First-principles data

With DFT-LDA, we obtain for a neutral Ga-on-In antisite in InGa3P4 in P-4m2 (32-atom cell, from the pure elements) (remark: doubtful: it includes the strain energy of another functional's geometry) an E$_{form}$ of -0.27 eV.

With r2SCAN+D3(BJ), we obtain for a neutral Hf vacancy defect (VHf) (site 1 of 4) in ZrHf$_{4}$SSe$_{9}$ in P3m1, trigonal (vs. pure elements, 45 atoms/cell) an E$_{form}$ of 8.19 eV.

With DFT (PBEsol), we obtain for a neutral Tl-on-Zr antisite (TlZr) in ZrPbTl$_{2}$S$_{4}$ in C2/c, monoclinic (vs. pure elements, 32 atoms/cell) an E$_{form}$ of 5.21 eV.

With DFT (PBEsol), we obtain for a neutral As vacancy (3-fold site) in LaAs5 in P21/m (36-atom cell, As-rich) (remark: doubtful: a label or description may not fit the structure that was computed) an E$_{form}$ of 0.42 eV.

Calculations on a neutral Sn vacancy defect (VSn) in SnPt$_{6}$Mg in P4/mmm, tetragonal (vs. pure elements, 32 atoms/cell) with r2SCAN meta-GGA yield an E$_{form}$ of 2.60 eV.

With PET-MAD-S 1.6 (machine-learned potential), we obtain for a neutral S vacancy defect (VS) (site 2 of 3) in Ge$_{8}$S$_{3}$Se$_{4}$Te in Pm, monoclinic (vs. pure elements, 32 atoms/cell) (remark: doubtful: it includes the strain energy of another functional's geometry) an E$_{form}$ of 2.33 eV.

With PET-OMat-S (machine-learned potential), we obtain for a neutral Zn vacancy defect (VZn) (site 6 of 6) in Zn$_{6}$S$_{3}$SeTe$_{2}$ in Cm, monoclinic (vs. pure elements, 24 atoms/cell) an E$_{form}$ of 2.39 eV.

Calculations on a neutral Ag-on-In antisite (AgIn) in In$_{2}$AgSr in Cmcm, orthorhombic (vs. pure elements, 32 atoms/cell) with MACE-MPA-0 (machine-learned potential) yield an E$_{form}$ of 0.19 eV.